DFT results

α-cristobalite silica in P41212, no. 92, (001) slab, film 5.2 angstroms in thickness by PBE (remark: doubtful: it includes the strain energy of another functional's geometry) => surface energy 2.11 J m-2 [experiment: SiO2 (phase not stated): mean surface energy 0.287 J/m² (surface free energy in vacuo)]
Al3PAs2 in P3m1, no. 156, (11-20) slab, film 5.9 angstroms in thickness by r²SCAN+D3(BJ) (remark: doubtful: it includes the strain energy of another functional's geometry) => surface energy 1.11 J m-2
B11 TiCu, (001) slab, film 17.5 angstroms in thickness by PBEsol => surface energy 2.72 J m-2
Ti2Co2NiSi4 in P3m1, (11-20) surface, 3.7 Å film by SevenNet-l3i5 (machine-learned potential) => surface energy 1.69 J m-2
δ-WN in P-6m2, (11-20) surface, 8.5 Å film by r2SCAN => surface energy 1.83 J m-2
wurtzite aluminum arsenide in P63mc, no. 186, (11-20) slab, film 10.1 angstroms in thickness by r2SCAN (remark: doubtful: it includes the strain energy of another functional's geometry) => surface energy 0.78 J m-2
VMo2GeSi5 in Cm, no. 8, (010) slab, film 6.8 angstroms in thickness by PBEsol => surface energy 2.26 J m-2
In3Al2As4Sb in R3m, (11-20) surface, 4.3 Å film by PBE+D3 (remark: doubtful: it includes the strain energy of another functional's geometry) => surface energy 0.54 J m-2
C54 titanium digermanide, (100) slab, film 6.3 angstroms in thickness by PBE => surface energy 1.54 J m-2
HfTaCN in R3m, no. 160, (11-20) slab, film 6.3 angstroms in thickness by PBEsol => surface energy 3.29 J m-2
ordered Ba0.75Sr0.25 in Fm-3m, no. 225, (110) slab, film 13.7 angstroms in thickness by PBE+D3(BJ) (remark: doubtful: it includes the strain energy of another functional's geometry) => surface energy 0.42 J m-2
NbMoN2 in P63/mmc, no. 194, (11-20) slab, film 7.3 angstroms in thickness by MACE-MPA-0 (machine-learned potential) => surface energy 2.03 J m-2
AlB2-type chromium diboride, (11-20) slab, film 7.4 angstroms in thickness by CHGNet 0.3.0 (machine-learned potential) => surface energy 1.30 J m-2
B33 ZrNi in Cmcm, no. 63, (001) slab, film 6.0 angstroms in thickness by PBE => surface energy 1.89 J m-2
ε-Au3In, (100) slab, film 7.1 angstroms in thickness by PBE (remark: doubtful: it includes the strain energy of another functional's geometry) => surface energy 0.71 J m-2
CdGeN2 (cadmium germanium nitride) in P3m1, no. 156, (11-20) slab, film 4.9 angstroms in thickness by PW91 (remark: doubtful: it includes the strain energy of another functional's geometry) => surface energy 0.81 J m-2
LiCu2Cd in P63/mmc, no. 194, (10-10) slab, film 3.7 angstroms in thickness by PBE (remark: doubtful: it includes the strain energy of another functional's geometry) => surface energy 1.06 J m-2
EuIn2Bi2 in P-3m1, no. 164, (10-10) slab, film 13.9 angstroms in thickness by PET-OMat-S (machine-learned potential) => surface energy 0.44 J m-2
SrAgSF in P4/nmm, no. 129, (100) slab, film 8.1 angstroms in thickness by rev-vdW-DF2 (remark: doubtful: it includes the strain energy of another functional's geometry) => surface energy 0.91 J m-2
RuAl2 in I4/mmm, no. 139, (110) slab, film 8.8 angstroms in thickness by WC (remark: doubtful: it includes the strain energy of another functional's geometry) => surface energy 1.93 J m-2
CoFe in Cmmm, no. 65, (100) slab, film 6.9 angstroms in thickness by PET-OMat-S (machine-learned potential) => surface energy 2.69 J m-2
Ta2WMo3 in Amm2, (010) surface, 4.6 Å film by PBE => surface energy 2.69 J m-2
osbornite (titanium nitride), (110) slab, film 10.5 angstroms in thickness by MEAM (force field) => surface energy 2.62 J m-2
LiScO2 in P41212, (001) surface, 9.9 Å film by rSCAN (remark: doubtful: it includes the strain energy of another functional's geometry) => surface energy 1.35 J m-2